Computed values

PET-OMAD-S (machine-learned potential) gives Al1 In1 N3 Sc1 (I4mm) a ΔHf of -0.95 eV per atom.

WC predicts that hexagonal YPdAl (P-62m) (remark: doubtful: it includes the strain energy of another functional's geometry) has a ΔHf of -0.90 eV per atom.

WC predicts that Cu3Au-type Ag3Au (lattice fixed to that of Ag3In) has an average DOS within approximately ±0.2 eV of the Fermi level of 0.274 states/eV per atom, a G_VRH of 27.68 GPa, a VRH Young's modulus of 75.57 GPa, an elastic stiffness constant C11 of 111.1 GPa, an elastic stiffness constant C12 of 84.48 GPa and an elastic stiffness constant C44 of 44.93 GPa.

SevenNet-l3i5+D3(BJ) (machine-learned potential) predicts that 3R-MoS2 (R3m) (+1.5% equibiaxial strain in (0001), other strain components zero) has a frequency of the lowest Γ-point optical mode (negative values denote imaginary frequencies) of 247.2 cm^-1.

DFT-PBE gives ordered Mg0.5Zn0.5F2 (P-42_1m) (biaxially strained by +2% in the (001) plane) an elastic strain energy of 3.485 meV per atom and a mean in-plane stress (negative in compression) of 2.694 GPa.

DFT-PBEsol gives Ca2 Cs1 I6 Rb1 (P4/mmm) a bulk elastic modulus of 17 GPa.

PET-MAD-S 1.6 (machine-learned potential) gives Be2 Cd2 Hg1 Se5 (P3m1) a frequency of the lowest Γ-point optical mode (negative values denote imaginary frequencies) of 13.30 cm^-1.

DFT-r2SCAN predicts that NaY2FeO6 (R-3) (-1.5% uniaxial strain along [0001]) has an orientationally averaged effective hole mass (harmonic average) of 0.939 m0, a highest spin magnetic moment among all atomic sites of 2.587 Bohr magnetons, an elastic strain energy of 1.523 meV per atom and a tension-positive uniaxial stress of -2.514 GPa.